Calculated properties

TiNbGe2Si2 (F222) (under uniaxial strain of -1% in the [010] direction) was studied in PBE, where its density of states within about 0.2 eV of the Fermi energy equals 0.287 states/eV per atom, its E(ε) − E(0) equals 1.310 meV atom⁻¹ and its σ_uniaxial (tensile > 0) equals -2.771 GPa.
Within r2SCAN, CoGe (P-3m1) is found to have a density of states within about 0.2 eV of the Fermi energy of 0.680 states/eV per atom, an electron spin polarization in an energy window around EF of -46.35 % and a largest local spin magnetic moment μ_spin of 2.071 Bohr magnetons.
Within rSCAN, ZrWCB (R3m) is found to have a density of states within about 0.2 eV of the Fermi energy of 0.382 states/eV per atom and an average Fermi velocity of 4.735 10⁵ m/s.
beta-MnO2 (P42/mnm) was studied in vdW-DF (remark: not the ground state; doubtful), where its density of states within about 0.2 eV of the Fermi energy equals 0.161 states/eV per atom and its electron spin polarization in an energy window around EF equals 96.00 %.
Within PBEsol, C15 CaAl2 (Fd-3m) (at 2 GPa) is found to have a density of states within about 0.2 eV of the Fermi energy of 0.448 states/eV per atom and a Tm of 1595 K. In experiments on CaAl2 (C15, Fd-3m) at ambient pressure, the melting point is 1079 °C, or 1352 K.
CoNiSi2 (Pmn21) (-2% biaxial strain in the (100) plane) was studied in PBE, where its density of states within about 0.2 eV of the Fermi energy equals 0.316 states/eV per atom, its E(ε) − E(0) equals 3.359 meV atom⁻¹ and its mean in-plane stress σ∥ (positive = tensile) equals -1.986 GPa.
Ba2Mn3As2O2 (I-4m2) (under uniaxial strain of -2% in the [110] direction) was studied in revPBE, where its density of states within about 0.2 eV of the Fermi energy equals 0.352 states/eV per atom and its largest local spin magnetic moment μ_spin equals 3.933 Bohr magnetons.
Within PBEsol, ordered NiP0.5As0.5 (C2/m) ((100) biaxial strain, ε∥ = +2.4%, ε⊥ = 0) is found to have a density of states within about 0.2 eV of the Fermi energy of 0.487 states/eV per atom, an E(ε) − E(0) of 16.64 meV atom⁻¹ and a mean in-plane stress σ∥ (positive = tensile) of 8.017 GPa.
CrPtAs (P-62m) (at the lattice parameters of CrNiAs) was studied in r2SCAN, where its density of states within about 0.2 eV of the Fermi energy equals 0.212 states/eV per atom, its electron spin polarization in an energy window around EF equals -22.27 % and its largest local spin magnetic moment μ_spin equals 3.095 Bohr magnetons.
Within AM05, an atomically thin sheet of CoTe2 (ε_biax = -1% in plane) is found to have a density of states within about 0.2 eV of the Fermi energy of 0.678 states/eV per atom, an E(ε) − E(0) of 1.514 meV atom⁻¹ and a mean in-plane stress (σxx + σyy)/2 (negative in compression) of -0.663 N/m.
NiSi2 (Fm-3m) (-1% biaxial strain in the (001) plane) was studied in PBE, where its density of states within about 0.2 eV of the Fermi energy equals 0.290 states/eV per atom and its average Fermi velocity equals 6.640 10⁵ m/s.
TiC (P6_3/mmc) was studied in WC, where its density of states within about 0.2 eV of the Fermi energy equals 0.117 states/eV per atom.
Within PBEsol, Li2AgAl (F-43m) is found to have a density of states within about 0.2 eV of the Fermi energy of 0.321 states/eV per atom and an average Fermi velocity of 9.987 10⁵ m/s.
Within AM05, B2 CoAl (Pm-3m) is found to have a density of states within about 0.2 eV of the Fermi energy of 0.416 states/eV per atom and an average Fermi velocity of 3.272 10⁵ m/s.
Within LDA, Na2TlIn (F-43m) is found to have a density of states within about 0.2 eV of the Fermi energy of 0.334 states/eV per atom and an average Fermi velocity of 6.921 10⁵ m/s.
Within LDA, CrB-type YSi (biaxial ε∥ = -2.4%, (100) plane) is found to have a density of states within about 0.2 eV of the Fermi energy of 0.514 states/eV per atom and an average Fermi velocity of 4.401 10⁵ m/s.